Computed values

AMSET without the carriers' screening of phonons (r2SCAN's bands fitted to HSE06's, with spin-orbit coupling) gives MoO3 in R3 (temperature: 900, bands: hse06, carriers: electrons, doping: 19) a relative contribution of polar optical phonons to electron scattering in the pure crystal at 900 K of 87 %, a 1/τ_POP (electrons, pure crystal, 900 K) of 425.0 per ps, an AMSET n-type conductivity at 900 K for n = 10¹⁹ cm⁻³ of 3 S/cm and an AMSET thermopower at n = 10¹⁹ cm⁻³ and T = 900 K of -591 uV/K.
r2SCAN+rVV10 gives MgSnN2 in Pmc2_1 a κL along a at room temperature (BTE, r2SCAN) of 87.32 W m-1 K-1, a b-axis lattice thermal conductivity at room temperature from the Boltzmann transport equation with r2SCAN of 49.43 W m-1 K-1, a lattice thermal conductivity along the c axis at room temperature (BTE, r2SCAN) of 55.89 W m-1 K-1, a mean free path above which phonons carry half of the heat at room temperature (Boltzmann transport, r²SCAN) of 274.5 nm, an isotope-pure κph at room temperature, averaged over directions (BTE, r2SCAN) of 74.15 W m-1 K-1 and a 4-phonon to total scattering rate ratio for heat-carrying modes (phonon BTE, r2SCAN, 300 K) of 2.8 %.
Boltzmann equation in r2SCAN gives AgScS2 in R-3m (temperature: 300) an average phonon linewidth-to-frequency ratio at room temperature from the Boltzmann transport equation with r2SCAN of 29.57 %.
r2SCAN gives Mg4O in R-3m a cell volume per atom of 17 Å3/atom.